amorphous Ga-Zn oxide (Ga:Zn = 1:1), O atom (neighbours Ga at 1.90 Å (which has 4 O), Zn at 1.99 Å (4 O), Zn at 2.15 Å (5 O), Zn at 2.21 Å (4 O); 2.55 Å from the defect) at an O vacancy (charge 0; the missing O was bonded to 2 Ga and 1 Zn; nearest metals Zn at 1.5 Å, Ga at 1.6 Å, Ga at 2.5 Å, Zn at 3.0 Å and Ga at 3.3 Å), 1 eV broadening, energy scale calibrated to ZnO's measured peak
functional: r2SCAN with half a core hole
remark: such values missed their lab check; a learned potential made the glass
X-ray absorption onset E$_{onset}$ at the O K edge (0.25 Mb criterion): 531.84 eV
E$_{centroid}$ (O K-edge XAS, 528–548 eV): 538.54 eV
X-ray absorption peak energy E$_p$ (O K edge, 1st of 3 peaks): 533.4 eV
absorption peak position E$_{peak}$ at the O K edge (peak 2 of 3): 535.0 eV
energy position of peak 3 of 3 in the O K-edge absorption spectrum: 544.0 eV

InGaZnO$_4$ in a low-density amorphous state at 5.24 g/cm³, O atom (neighbours In at 2.12 Å (which has 6 O), In at 2.14 Å (5 O), In at 2.15 Å (6 O)), defect-free, quenched sample 8, 1 eV broadening, energy scale calibrated to ZnO's measured peak
functional: LAK with a full core hole on r2SCAN geometries
remark: such values missed their lab check; a learned potential made the glass
X-ray absorption onset E$_{onset}$ at the O K edge (0.25 Mb criterion): 531.13 eV
E$_{centroid}$ (O K-edge XAS, 528–548 eV): 538.09 eV
X-ray absorption peak energy E$_p$ (O K edge, 1st of 2 peaks): 532.7 eV
absorption peak position E$_{peak}$ at the O K edge (peak 2 of 2): 538.9 eV